ωB97M-V without VV10//ωB97X-D3(BJ) gives gaseous Si(OMe)3(acac) (name: (acetylacetonato)trimethoxysilane) (remark: not checked against measurements) a mean static electronic polarizability volume α′ of 21.1 Å3.
ωB97M-V without VV10//ωB97X-D3(BJ) gives gaseous PdCl2(cod) (name: dichloro(1,5-cyclooctadiene)palladium) (remark: not checked against measurements) a mean static electronic polarizability volume α′ of 23.1 Å3.